| compound | case | method | remark | core-level O 1s binding energy (from the vacuum level of the adsorbate-free surface, calibrated to one measured line) [eV] | core-level O 1s binding-energy shift (relative to the substrate's own line) [eV] |
|---|---|---|---|---|---|
| α-cristobalite SiO2(101) with 2.4 OSiMe3 and 2.4 OH per nm² | surface O atom (bonded to H and Si, and to Hf of the adsorbate; 3.4 Å below the adsorbate-free surface's top heavy atom) beside intact adsorbed HfCl4, coverage 0.61 per nm² | HSE06 ΔSCF on r²SCAN+rVV10 geometries | its lab check passed, but had no case like this; one of several forms of this termination | 538.90 | 1.67 |